{"compound": "Pr2O2S", "space_group": "P-3m1", "system": "temperature: 300, mass of: S, mass: 79.0", "method": "Boltzmann equation in r2SCAN+rVV10, with S's mass set to 79", "Tr(κph)/3 at room temperature from the phonon Boltzmann equation at the r2SCAN level, with one atomic species assigned a different mass [W/mK]": 16.83, "maximum directional κL at room temperature from the r2SCAN phonon Boltzmann transport equation with one element's mass modified [W/mK]": 18.95, "lattice thermal conductivity along the least conductive direction at room temperature (BTE, r2SCAN, one element's atomic mass modified) [W/mK]": 12.60, "r2SCAN-BTE phonon thermal conductivity anisotropy factor (highest/lowest direction) at room temperature after changing the atomic mass of one element": 1.50, "mean phonon thermal conductivity of the isotopically pure crystal at room temperature from the Boltzmann transport equation in r2SCAN, with the mass of one element altered [W/mK]": 16.98, "mean phonon Γ/ω at room temperature (r2SCAN BTE, atomic mass of one species altered) [%]": 1.00}
{"compound": "Sr3W2O9", "space_group": "C2/c", "method": "r2SCANh", "theoretical bandgap energy [eV]": 4.2}
{"compound": "Al₇O₃N₅(112̄0) surface", "space_group": "R3m, No. 160", "method": "r2SCAN meta-GGA", "surface energy γ [J m⁻²]": 2.2}
{"compound": "Hg3V2O6", "space_group": "P21/c", "method": "an optimally tuned hybrid (PBE-based, with a spin-orbit correction)", "theoretical difference between the minimum direct gap and the fundamental gap with the optimally tuned hybrid functional [eV]": 0.10}
{"compound": "LiHf₃N₄ (lithium hafnium nitride)", "space_group": "Pm3̄m, No. 221", "method": "r2SCAN meta-GGA", "width of the transparency window above the lowest plasmon [eV]": 0.75, "spectral width of the hyperbolic region [eV]": 0.00, "C* (CIE L*C*h)": 28, "CIE 1976 lightness (L*)": 34, "CIE a*": -1, "b*": -28}
{"compound": "Ag₂ZnSiTe₄", "space_group": "I4̄, No. 82", "system": "temperature: 300, bands: hse06, carriers: electrons, doping: 19", "method": "strained cells' levels (r2SCAN, without spin-orbit coupling)", "conduction-band deformation potential [eV]": 5.7}
{"compound": "Hf₃CO₄", "space_group": "Cmcm, No. 63", "method": "r2SCAN meta-GGA", "volume [Å3/atom]": 14}
{"compound": "Ca-Pd-Sn compound Ca₂Pd₂Sn", "space_group": "C2/c, No. 15", "method": "r2SCAN meta-GGA", "volume [Å3/atom]": 23}